ωB97M-V/SMD//B3LYP-D4 run on first transition state in the aqueous cleavage of the Sc-N bond of ScF2(H2O)-NHSc(OH)2(H2O) (a cluster model of ScN) by H2O2 (keeping its O-O bond), 3 further explicit waters, etchant at 1 mol/L, a path on which the metal first binds the new group; at this point: Sc-O forms and H transfer finished: Sc-N Wiberg bond order (bond to the leaving group) = 0.52, intrinsic atomic orbital charge on the central Sc = 1.48 e, intrinsic atomic orbital charge on the leaving N = -1.00 e, Sc-O Wiberg bond order (forming bond) = 0.07